DFT results

Al4Se3S (P3m1), substitutional Ge on the Al site (GeAl) (site 2 of 4), 1 in 16 | r²SCAN+D3(BJ) | lattice constant a 3.698 Å | lattice constant c 16.21 Å | mean distance from the doped site to its 4 nearest neighbours 2.497 Å | change in volume per atom -0.378 %
CoGa2O4 (I41/amd) | DFT (PBE) | lattice constant a 5.975 Å | lattice constant c 8.444 Å
TaNbCo6 (P4/mmm), Cu substituting for Co (next to 8 Co and 4 Ta), 16.7% Cu | DFT (PBE) | lattice constant a 3.714 Å | lattice constant c 7.077 Å | mean distance from the doped site to its 12 nearest neighbours 2.584 Å | change in volume per atom 1.865 %
ZnO (P42/mnm), substitutional Cu on the Zn site (CuZn), 12.5% Cu | DFT (PBEsol) | lattice constant a 5.542 Å | lattice constant c 3.211 Å | mean distance from the doped site to its 4 nearest neighbours 1.984 Å | change in volume per atom -0.115 %
ScAlN2 (R3m) | DFT (r2SCAN) | lattice constant a 3.259 Å | lattice constant c 16.25 Å | density 3.331 g/cm³ | mean distance to the nearest neighbour 1.948 Å | shortest distance between two atoms 1.888 Å
Nb3Al5 (Pmmm) | DFT (PBEsol) | lattice constant a 3.832 Å | lattice constant b 4.037 Å | lattice constant c 8.294 Å
MgCdZn4O6 (R3) | DFT (LDA) | lattice constant a 5.655 Å | lattice constant c 15.68 Å
GeSi5 (C2/m), substitutional As on the Ge site (AsGe), 1 in 6 | DFT (PBEsol) | lattice constant a 6.701 Å | lattice constant b 11.58 Å | lattice constant c 6.340 Å | mean distance from the doped site to its 4 nearest neighbours 2.448 Å | change in volume per atom -0.121 %
Ge7Si (R3m), substitutional Al on the Si site (AlSi), 1 in 4 | DFT (PBE) | lattice constant a 4.055 Å | lattice constant c 39.80 Å | mean distance from the doped site to its 4 nearest neighbours 2.480 Å | change in volume per atom 0.540 %
Na2Zn2PSb (P4mm) | DFT (PBEsol) | lattice constant a 4.193 Å | lattice constant c 7.182 Å | density 4.332 g/cm³ | mean distance to the nearest neighbour 2.731 Å | mean distance from P to its 4 nearest neighbours 2.522 Å
WMo (Cmmm) | DFT (PBE) | lattice constant a 3.170 Å | lattice constant b 4.489 Å | lattice constant c 13.45 Å | density 14.57 g/cm³ | mean distance to the nearest neighbour 2.739 Å | shortest distance between two atoms 2.733 Å
Pb3CdTe4 (R-3m), Cu substituting for Cd, 1 in 4 | DFT (PBEsol) | lattice constant a 4.443 Å | lattice constant c 43.59 Å | mean distance from the doped site to its 6 nearest neighbours 2.862 Å | change in volume per atom -1.980 %